crystal  space group  system  functional  remark  result
amorphous InGaZnO$_{4}$ (quenching rate = 3 K/ps) with one O atom replaced by Cl  -  oxygen position formerly bound to one zinc (1.98 Å) and three indium atoms (2.15, 2.17, 2.19 Å)  HSE06 (relaxed in HSE06)  a learned potential made the glass; not checked against measurements; one site in one model  reaction energy of filling the O vacancy (negative if favourable) (from ½Cl2, charge 0 when empty and +1 when filled, Fermi level at the conduction band minimum) -1.80 eV; reaction energy of filling the O vacancy (negative if favourable) (from ½Cl2, charge +2 when empty and +1 when filled, Fermi level at the conduction band minimum) -1.29 eV
β-trisilicon tetranitride  -  Fe-on-Si substitution ($\mathrm{Fe_{Si}}$), charge 0, spin 2, about Cs symmetry, nucleus: N with 2 Si at 1.73 Å and 1 Fe at 1.83 Å, 1.83 Å from the atom with the most spin  hybrid DFT (HSE06)  the ground state is unsure  isotropic ¹⁴N hyperfine coupling a 3.77 MHz; axial ¹⁴N hyperfine coupling b (A∥ = a + 2b) 1.93 MHz; quadrupole coupling eQVzz/h of ¹⁴N -1.71 MHz; field-gradient asymmetry η 0.33; net spin on the atom (in its Voronoi cell) 0.106 electrons; net s spin on the atom (in its PAW sphere) 0.005 electrons
gas-phase dissociative attachment (e + SnCl$_{2}$(NH$_{3}$) → NH$_{3}$ + SnCl$_{2}$⁻)  -  -  CCSD(T)//ωB97X-D3(BJ)  not checked against measurements  thermochemical threshold energy at 0 K -0.69 eV
polar orthorhombic (Pca21) Hf$_{0.5}$Zr$_{0.5}$O$_{2}$  -  biaxially strained (0%) (011) film, one Hf$_{16}$Zr$_{16}$O$_{64}$ special quasi-random supercell, monodomain state, direction 1 the long axis and direction 3 the polar axis, with P measured from fluorite  r2SCAN+rVV10  -  clamped-ion piezoelectric constant e33 0.64 C/m²; internal-strain part of the piezoelectric constant e33 -2.15 C/m²; clamped-ion elastic constant C33 438 GPa
amorphous SiO$_{2}$ after drying, with 1.4 free OH/nm² and exposed, strained Si centers  -  Cl atom (in Cl3Zr; bonded to Zr; one of 3 alike) of reacted ZrCl4 (split into Cl3Zr (on O) and Cl (on Si)), surface concentration Γ = 0.69 nm⁻²  HSE06 ΔSCF on r2SCAN+rVV10 geometries  its lab check passed, but had no case like this; one small patch, and a learned potential made the glass; the surface is metastable, as it has a lower form; other products may be lower  core-level Cl 2p3/2 binding energy (from the vacuum level of the adsorbate-free surface, calibrated to one measured line) 205.26 eV
intermediate in the gas-phase exchange of ligands between Ga(C2H5)3 and AlCl3 to give Ga(C2H5)2Cl and Al(C2H5)Cl2  -  singlet, both breaking and forming bonds present  r2SCAN-D4//ωB97X-D3(BJ)  not checked against measurements  enthalpy at 298 K relative to the separated reactants -99.6 kJ/mol
CHCHC(a) → CHC(a) + CH(a), TiN(100), N/Ti termination  -  -  optB88-vdW//rev-vdW-DF2  the same calculation in rev-vdW-DF2 missed its lab check  activation barrier from the adsorbed reactant 1.79 eV
a-Al$_{2}$O$_{3}$ (7.2 OH/nm²)  -  reaction Mo(PhEt)2 → Mo(PhEt)* + PhEt (Mo(PhEt)2 = bis(ethylbenzene)molybdenum), supercell area of 2.22 nm²  rev-vdW-DF2//r2SCAN+rVV10  r2SCAN+rVV10 missed its lab check on barriers; a lower path may exist; one patch of a glass that a learned potential made; other bonds change too; the saddle may be that of another motion; the slab has a lower form  activation barrier (from the adsorbed state) 2.25 eV; transition-state energy (relative to the separated reactants) 1.29 eV
bare Cu(111)  -  full inhibitor layer of ethanol (bound by EtOH → C2H5O* + ½ H2), 1.48 nm² cell, 4.7 molecules per nm²  r2SCAN+rVV10  -  work function 3.20 eV
diamond cubic elemental silicon  -  substitutional Y impurity ($\mathrm{Y_{Si}}$), total magnetization (μB): 1 for q = 0, 0 for q = -1  DFT (r2SCAN)  such energies were too low in their lab check  vertical emission energy if radiative (electron capture at charge 0) 0.25 eV; vertical photoionization energy (electron release from charge -1) 0.56 eV; vertical emission energy if radiative (hole capture at charge -1) 0.21 eV; vertical photoionization energy (hole release from charge 0) 0.52 eV
HfO$_{2}$($\bar{1}$11) (monoclinic, hydroxylated, 2.3 terminal OH nm⁻² + 2.3 bridging OH nm⁻²)  -  C atom (bonded to H, C and N; 1.5 Å above the adsorbate-free surface's top heavy atom) of intact adsorbed imidazole, surface concentration Γ = 0.76 nm⁻²  r2SCAN ΔSCF on r2SCAN+rVV10 geometries  its lab check passed, but had no case like this  core-level C 1s binding energy (from the vacuum level of the adsorbate-free surface, calibrated to one measured line) 291.22 eV
cubic indium sesquioxide  -  Cu-on-In substitution ($\mathrm{Cu_{In}}$), lowest-energy structure taken separately for each charge  DD-r2SCAN  the spin is unsure; not checked against measurements  relaxation volume (charge +1, Fermi level at the valence band top) -6.5 Å³; relaxation volume (charge +1, Fermi level at the conduction band bottom) -0.8 Å³
a-Ga$_{2}$O$_{3}$ with interstitial O  -  site geometry at q = 0: peroxide, O(1)–Ga 1.93, 2.05 Å, O(2)–Ga 1.85, 2.02 Å, E$_{F}$ = E$_{C}$, ½O$_{2}$ reference  hybrid DFT (HSE06)  a learned potential made the glass; not checked against measurements, and a related check on crystals missed; a single hole may be bound too weakly; one site in one model  formation energy (charge -1) -0.17 eV
O$_{2}$* dissociation to 2 O* on acac/Ru(0001) at 2.5 acac/nm²  -  1.59 nm² cell, acac: acetylacetonate  RPBE//rev-vdW-DF2  the barrier may be far too high, as the top wasn't joined to the reactant; any barrier to entering the layer is left out; no saddle, as the path falls straight to the products; the top lies below the separated reactants or products  energy of the proposed path's top relative to the gas-phase reactant -1.61 eV
tetragonal (P42/nmc) Hf0.5Zr0.5O2 with Y on 6.25% of the cation sites and F on 3.12% of the anion sites  -  stress-free, one quasi-random Hf15Zr15Y2O62F2 cell  r2SCAN+rVV10  -  mean Born effective charge of Y 3.98 e; mean Born effective charge of Hf 5.26 e; mean Born effective charge of Zr 5.37 e; mean Born effective charge of O -2.65 e; mean Born effective charge of F -1.59 e
C$_{2}$H$_{4}$ adsorbate on Ru/Si-terminated RuSi(110) in the CsCl structure  -  -  rev-vdW-DF2  this method missed its lab check on binding energies  harmonic free energy of adsorption at 10 Pa (200 °C) 0.24 eV; harmonic free energy of adsorption at 10 Pa (300 °C) 0.48 eV; harmonic free energy of adsorption at 10 Pa (400 °C) 0.72 eV
substitutional S on the Zr site in freestanding 1T-ZrS$_{2}$ monolayer  -  -  r2SCAN+rVV10 + spin-orbit coupling  one charge is never the lowest in HSE06 (negative U); an unsure charge correction; such values missed their lab check  transition level above valence band (+2/+1) 0.26 eV; transition level below conduction band (+2/+1) 1.23 eV; transition level relative to the vacuum level (+2/+1) -6.50 eV
bare Mo(110) surface  -  reaction MoCl5 → MoCl4* + Cl* at a full inhibitor layer of acetylacetone (enol) (bound by Hacac → C5H7O2* + ½ H2; 3.3 per nm²), less one molecule per cell,, supercell area of 1.54 nm²  optB88-vdW//r2SCAN+rVV10  not checked against measurements; an unconfirmed saddle  transition-state energy (relative to the separated reactants) -2.65 eV; activation barrier (from the adsorbed state) 0.47 eV
CCCC* → 2 C2* on Al/Sc-terminated Al$_{3}$Sc(111)  -  -  r2SCAN+rVV10//rev-vdW-DF2  the same calculation in rev-vdW-DF2 missed its lab check  activation barrier from the adsorbed reactant 0.70 eV
a 3-atom Rh cluster on monolayer MoS2  -  -  r2SCAN+rVV10  this method missed its lab check; reactions weren't searched for, so a lower one may exist  energy of a form that breaks surface bonds, relative to the lowest intact form -0.70 eV
the gas-phase ion-pair formation e⁻ + GeHEt2 → GeHEt⁻ + C2H5⁺ + e⁻  -  -  r2SCAN-D4//ωB97X-D3(BJ)  not checked against measurements  thermochemical threshold energy at 0 K 9.22 eV
(2×1) phase of H-covered Si(001)  -  reaction BCl3(g) + H* → BCl2* + HCl(g) (exchange with a surface group; the two bonds swap partners) at a surface Ge atom next to Ge, surface supercell of 2.36 nm²  rev-vdW-DF2//r2SCAN+rVV10  not checked against measurements  adsorption energy before reaction (negative if bound) -0.25 eV; reaction energy (from the separated reactants to the separated products) 0.48 eV; reaction energy (from the separated reactants to the adsorbed products, before desorption) 0.35 eV; desorption energy of the gaseous product 0.13 eV
the aqueous cleavage of the Si-O bond of Si(OSiH3)(OH)2-OSiH3 (a cluster model of SiO2) by F⁻ with NH4⁺  -  3 further explicit waters, etchant at 1 mol/L, its parts already together, associative path  LC-ωPBE-D3(BJ)/SMD//B3LYP-D4  this method missed its lab check; the change with temperature is unreliable  log10 of the Eyring rate per bond in s⁻¹ (80 °C, 1 mol/L of preassociated etchant) 0.5
cubic BAs  F-43m  Hf on B's site, with the pure elements as reservoirs  hybrid DFT (HSE06)  a hybrid suits this metal reservoir poorly; not checked against measurements  formation energy with Fermi level in mid gap 4.03 eV; most stable charge with Fermi level in mid gap 1 e; formation energy with Fermi level at valence band top (charge +1) 3.11 eV; formation energy with Fermi level at valence band top (charge 0) 4.49 eV; formation energy with Fermi level at valence band top (charge -1) 6.12 eV
gaseous B(iBu)3  -  -  PBE0-D3(BJ)  -  dipole moment 0.45 D; HOMO energy -7.80 eV; calculated HOMO-LUMO gap 7.36 eV; zero-point energy 970.2 kJ/mol; standard entropy at 298 K 545 J/(mol K); harmonic wavenumber of the strongest infrared band 3114 cm-1
O vacancy near the interface of La-doped HfO2/SiO2 on Si(001)  -  0.3 Å into the amorphous SiO2 from interface 3, the second interface of SiO2 with HfO2, total charge +1, reaction: H in the O vacancy → the vacancy + H on a nearby anion  hybrid DFT (HSE06)  one path at one site in one model; not checked against measurements  forward barrier 2.35 eV; reverse barrier 0.33 eV; reaction energy (final less initial state) 2.02 eV
amorphous In-Ga-Zn oxide (In:Ga:Zn = 10:1:1)  -  O atom (bonded to 2 In and 1 Ga; 2.34 Å from the defect) at an O vacancy holding two H (charge +2; as one H on metal and a hydroxyl; the missing O was bonded to 2 In, 1 Ga and 1 Zn; nearest metals In at 2.1 Å, Zn at 2.2 Å, In at 2.2 Å, Ga at 2.4 Å and Ga at 3.7 Å)  DFT (r2SCAN)  not checked against measurements; a learned potential made the glass; without the cell's charged background, about 0.2 eV higher per unit of positive charge; with the core hole its sign may differ  initial-state O 1s binding-energy shift (relative to its element's mean in the defect-free film) 0.22 eV; initial-state O 1s binding-energy shift (relative to the same atom without the defect) 0.58 eV
near-interface C_O with added H in a-SiO$_{2}$/a-InGaZnO$_{4}$ (model 2)  -  within non-crystalline SiO$_{2}$, 1.7 Å from interface no. 1  HISS  one site in one model; one charge is only metastable; the same calculation in HSE06 missed its lab check  transition level above valence band of amorphous InGaZnO4 (0/-1) 4.45 eV
gaseous SiCl3Br⁻  -  doublet, anion of: bromotrichlorosilane  ωB97X-D3(BJ)  -  Hirshfeld charge on the Si atom 0.14 e; least positive Hirshfeld charge on one Cl atom -0.31 e; most positive Hirshfeld charge on one Cl atom -0.23 e; Hirshfeld charge on the Br atom -0.38 e; Hirshfeld spin population on the Si atom 0.48; lowest Hirshfeld spin population on one Cl atom 0.04
cyclo[CCHCHCHCH] adsorbate on the Al-terminated (110) surface of Al$_{3}$Ta  -  -  rev-vdW-DF2  this method missed its lab check  formation energy (against CH4(g) and H2(g)) 5.75 eV
chain-C6 adsorbed on Al/Rh-terminated RhAl(110)  -  chain-C6: a chain of bare carbon atoms  rev-vdW-DF2  -  shortest bond from adsorbate C to surface Al 1.92 Å; shortest bond from adsorbate C to surface Rh 2.25 Å; longest C-C bond length within the adsorbate 1.33 Å
Pca2₁ Hf$_{0.5}$Zr$_{0.5}$O$_{2}$ with In on 12.5% and Ta on 12.5% of the cation sites  -  stress-free, Hf$_{12}$Zr$_{12}$In$_{4}$Ta$_{4}$O$_{64}$ SQS supercell, one configuration  DFT (LDA)  not checked against measurements  Hill bulk modulus 215 GPa; Hill shear modulus 108 GPa